Calculated properties

| crystal | symmetry | case | functional | remark | result |
|---|---|---|---|---|---|
| a single Ru adatom on Cu(111) with a quarter monolayer of N | - | - | r2SCAN+rVV10 | this method missed its lab check on metal adatoms; the added element's arrangement is assumed; one such structure, met by chance | E$_{ads}$ relative to the isolated atom, incorporated or surface-restructured configuration -7.159 eV |
| subsurface interstitial H under the stepped Ru(10-15) surface | - | 1.0 H atoms/nm², most stable site 2.15 to 4.3 Å deep | BEEF-vdW on rescaled rev-vdW-DF2 geometries | the same calculation in rev-vdW-DF2 missed its lab check on pure metals | reaction energy ΔE for 1/2 H$_{2}$(g) → absorbed H (ΔE < 0 exothermic) 0.50 eV; energy difference ΔE with respect to H at the surface adsorption site 0.97 eV |
| low-density amorphous structure of InGaZnO$_{4}$ at 5.53 grams per cubic centimetre | - | O atom (bonded to 4 In at 2.10 to 2.33 Å), defect-free quenched configuration #8 | HSE06 on r2SCAN geometries | such values missed their lab check; a learned potential made the glass | C_Q(¹⁷O) 2.21 MHz |
| subsurface interstitial O under the Si-terminated TaSi2(10-12) surface | - | 1.0 O atoms/nm², most stable site up to 2.15 Å deep | r2SCAN+rVV10 on rescaled rev-vdW-DF2 geometries | the same calculation in rev-vdW-DF2 missed its lab check on pure metals | ΔE$_{abs}$ of O vs. gas-phase H$_{2}$O − H$_{2}$ (negative = exothermic) 0.98 eV; energy difference ΔE with respect to O at the surface adsorption site 2.57 eV |
| zinc-blende SiGe | F-43m | Rh on Si's site, an ordered alloy, net spin 0 μB at charge +1 and 1 μB at charge 0 | hybrid DFT (HSE06) | the same atoms are lower as another defect; from an extrapolated curve; such barriers missed their lab check, and real ones can be far lower | height of the crossing point above the initial-state minimum in the configuration coordinate diagram, electron capture at q = +1 0.46 eV; classical hole capture barrier at charge 0 from the configuration coordinate diagram 0.24 eV |
| C15 NaPt$_{2}$ | Fd$\bar{3}$m, #227 | cell and coordinates from the r²SCAN meta-GGA | HSE06 + Boltzmann transport with a constant mean free path | not checked against measurements | Δρ$_{⊥}$/ρ$_{0}$ (orbital, averaged over three axes, Bλ = 100 T·nm) 1.4 %; Δρ$_{⊥}$/ρ$_{0}$ (orbital, averaged over three axes, Bλ = 1000 T·nm) 36 %; longitudinal orbital MR ratio [ρ(B) − ρ(0)]/ρ(0) at Bℓ = 100 T nm, three-axis mean 0.69 %; longitudinal orbital MR ratio [ρ(B) − ρ(0)]/ρ(0) at Bℓ = 1000 T nm, three-axis mean 13 % |
| W | Im$\bar{3}$m, #229 | self-supporting film (orientation (110), thickness 0.67 nm), 3-atomic-layer slab, ordered H adsorption on the top side at a coverage of 7 × 10¹⁴ atoms/cm², conduction along [1$\bar{1}$$\bar{1}$] at 300 K | DFT (r2SCAN) | not checked against measurements | ballistic conductance divided by width (G$_{b}$/W) 9.82 G₀/nm; Sharvin conductance per unit area 1.13 ×10¹⁵ S/m²; per-area ballistic conductance ratio (G/A)/(G/A)_bulk 1.36; conductivity ratio σ/σ$_{bulk}$ assuming equal, constant relaxation times 0.916; ballistic conductance relative to the clean film along the same crystal direction 0.842 |
| bare, unpassivated (110) NiAl | - | O atom (bonded to 2 O) of intact adsorbed O3, at a coverage of 1.08/nm² | r2SCAN ΔSCF on r2SCAN+rVV10 geometries | its lab check passed, but had no case like this; at best metastable, as a reacted form is lower | BE(O 1s) relative to the Fermi edge with single-line experimental calibration 532.05 eV |
| aqueous oxidation of the Si-Si bond of Si(OSiH3)2(SiH3)-SiH3 (a cluster model of silicon under its native oxide) by H2O2 | - | extra explicit H2O: 3, etchant: 1 mol/L, reaction type: multistep oxidation | LC-ωPBE-D3(BJ)/SMD//B3LYP-D4 | this method missed its lab check | Gibbs free energy of the reactant complex relative to the separated reactants at 25 °C 33.7 kJ mol⁻¹; relative Gibbs energy of the intermediate adduct (25 °C, separated reactants taken as zero) 72.6 kJ mol⁻¹; Gibbs energy at 25 °C of the second activated complex (formation of Si–O, scission of Si–Si and O–O, transfer of hydrogen) taking the separated reactants as zero 118.7 kJ mol⁻¹; ΔG(separated reactants → product complex) at 25 °C -509.0 kJ mol⁻¹ |
| unsupported 6-cation-layer (001) slab cleaved from ferroelectric o-HfO$_{2}$ (Pca21) | - | bulk polarization along c, 1×2 supercell, F⁻ bound to the positive termination and F in place of O on the negative one, 1 of each per 52 Å² cell | r2SCAN+rVV10 | not checked against measurements; the k-mesh can miss a band edge | IP of the P+ surface 7.72 eV; ionization energy (IE) at the face with negative polarization charge 7.97 eV; P+ surface electron affinity 3.90 eV; electron affinity of the negative polar surface 4.14 eV; theoretical E$_{g}$ (counting any surface states) 3.8 eV |
| threefold-coordinated Ge atom with three Ge neighbors close to the interface of Ge(001) with nitrided GeO$_{2}$ | - | Ge side of interface 2, d = 0.9 Å | TASK | one site in one model; the same calculation in HSE06 failed its lab check on Si and SiC | U_eff = E(q+1) + E(q−1) − 2E(q) at q = 0 0.54 eV |
| C49 ZrSi$_{2}$ | - | single-crystalline, (011) top surface, I ∥ [100], specularity parameter p = 0 at all surfaces | r2SCAN + a Boltzmann size-effect model | not checked against measurements; its bulk resistivity comes from a calculation that missed its lab check | line resistivity at 295 K (5 nm CD, aspect ratio 1) 57.4 uOhm cm; line resistivity at 295 K (10 nm CD, aspect ratio 1) 36.1 uOhm cm; line resistivity at 295 K (20 nm CD, aspect ratio 1) 24.9 uOhm cm |
| dissociation of adsorbed CH$_{3}$C(O)CHC(CH$_{2}$)O into adsorbed CH$_{3}$CCHC(CH$_{2}$)O and O on Co/Si-terminated CoSi(100) at a preadsorbed Si coverage of 15.4 nm⁻² | - | A = 1.17 nm² | harmonic transition-state theory on r2SCAN+rVV10//rev-vdW-DF2 | the same calculation in rev-vdW-DF2 missed its lab check on clean surfaces' barriers; the surface itself rearranges; an adsorbed state may be short-lived; the layer rearranges into a higher form than its reference, and a lower one may exist; the slab's lower magnetic state isn't used | base-10 logarithm of the forward reaction rate constant in s⁻¹ at 200 °C 10.5; base-10 logarithm of the forward reaction rate constant in s⁻¹ at 300 °C 11.0; base-10 logarithm of the forward reaction rate constant in s⁻¹ at 400 °C 11.3 |
| Si-rich a-SiN:H with 13 at.% H (Si$_{52}$N$_{56}$H$_{16}$ model) | - | reaction Si-Si + HF → Si-F + H-Si of one molecule with one Si-Si bond, one bond selected for low TS energy, r = 2.6 Å, CN(attacked Si) = 2 N + 2 Si, CN(leaving Si) = 1 N + 3 Si, angles to the bond at the leaving atom 109°, 112° and 126° | rev-vdW-DF2 on r2SCAN+rVV10 geometries | barely checked against measurements; the glass is a bond-switching model; probably about 0.2 eV too low, to judge by coupled cluster on molecules | saddle-point energy (isolated molecule + pristine glass taken as zero) 0.34 eV; E$_{TS}$ − E(lowest state of the molecule beside the bond) 1.01 eV |
| interstitial Mo atom in organosilicate glass (SiCOH) with CH3:Si = 1:1 | - | for q = 0, averaged over cells with only the lowest-energy site of each counted | PBEsol on r2SCAN geometries | not checked against measurements; the glass is a bond-switching model | E$_{sol}$ (ref. bulk Mo) 5.65 eV; E$_{sol}$ vs. isolated Mo atom -1.47 eV |
| β-Ga2O3 | C2/m | N on O's site next to a vacancy of Ga, charge +3, spin 1/2, on the Ga site with 4 O at a mean 1.84 Å and the O site with 3 Ga at a mean 1.91 Å, about Cs symmetry, nucleus: Ga with 5 O at 1.89 to 2.05 Å, 3.52 Å from the atom with the most spin, mean of 2 alike | hybrid DFT (HSE06) | the isotropic part lacks core polarization | gallium-69 hyperfine parameter along the principal axis of weakest coupling 5.98 MHz; ⁶⁹Ga A-tensor eigenvalue of intermediate magnitude 6.43 MHz; gallium-69 hyperfine parameter along the principal axis of strongest coupling 10.4 MHz |
| gaseous TeCl(OEt) | - | name: chloro(ethoxo)tellurium | r2SCAN-D4//ωB97X-D3(BJ) | not checked against measurements | vertical IP 8.24 eV; adiabatic IP 8.04 eV; vertical electron affinity (VEA) 0.53 eV; EA_adiab 2.06 eV; vertical detachment energy of the anion 3.07 eV |
| gas-phase reaction e + CFBrI → CFI + Br⁺ + 2e | - | - | r2SCAN-D4//ωB97X-D3(BJ) | not checked against measurements | thermodynamic threshold (T = 0 K) 14.10 eV |
| amorphous In-Ga-Zn oxide (In:Ga:Zn = 10:1:1) | - | In atom (bonded to 6 O at 2.06 to 2.38 Å), defect-free, quenched sample 1 | HSE06 on r2SCAN geometries | such values missed their lab check, which had only other elements; a learned potential made the glass | C_Q (e²qQ/h) of ¹¹⁵In 242 MHz |
| rearranged form of amorphous Si3N4 with F and NH, after replacing 2.6 N per nm² by 3 F each | - | cell area 1.16 nm² | r2SCAN+rVV10 | a rebuilt layer, which a real surface needn't reach; from a provisional projection; one patch of a glass that a learned potential made | mean Si–N back-bond ICOHP on the unmodified surface (bonds that stay intact, surface Si later lifted and bonded to 3 added F) -7.75 eV; mean ICOHP of unbroken Si–N backbonds after surface modification (lifted surface Si bound to 3 added F) -8.53 eV |
| monoclinic HfO$_{2}$(001)/amorphous SiO$_{2}$ stack | - | Hf atom (bonded to 7 O at 2.04 to 2.43 Å; 2.5 Å from the defect's centre; 0.7 Å into the monoclinic HfO2 from the interface) at interstitial H (charge +1; 0.4 Å into the amorphous SiO2 from the interface) in a stack | PBEsol ΔSCF on HSE06 geometries | atoms' shifts narrowly missed their lab check; one small model of the interface; the frozen core made Hf's shifts 21% too large in test molecules | Hf 4f core-level shift relative to the mean binding energy inside the defect-free monoclinic HfO$_{2}$ 0.81 eV; Hf 4f initial-state BE shift relative to the average for atoms inside pristine monoclinic HfO$_{2}$ 0.67 eV; Hf 4f final-state shift relative to the mean line of the defect-free monoclinic HfO$_{2}$ interior 0.14 eV |
| (NH$_{2}$ + H)/AlN(10$\bar{1}$0) at full coverage (one NH$_{2}$ atop each surface Al, one H atop each surface N) | - | band of the wag of NH2 bonded to Al and Hf (mixed with the twist of NH2 bonded to Al and Hf; 2 modes per cell) at the reacting site after the step N-H* + Hf(NEtMe)4 → N-Hf(NEtMe)3* + HNEtMe, simulation cell of 0.9 nm² | r2SCAN+rVV10 | noisy force constants; the product may have lower forms | harmonic band position averaged over modes with intensities as weights 860 cm-1 |
| single Cs adatom on a free-standing pristine 1T-ZrS$_{2}$ monolayer | - | - | rev-vdW-DF2 on r2SCAN+rVV10 geometries | the same calculation in r2SCAN+rVV10 missed its lab check; may not be converged | E$_{TS}$ − E$_{free}$ atom for penetration through the sheet 4.22 eV |
| O on N's site in a stack of amorphous HfO2 between TaN(001) electrodes with 4.8 more O per nm² | - | 0.9 Å from the electrode's outer plane at interface 1, at a site bonded to 1 Hf + 5 Ta, 8.0×10¹³ per cm² | LAK | one site in one model; only its sign was checked against measurements | ΔΦ$_{e}$, positive for increasing effective work function -0.02 eV |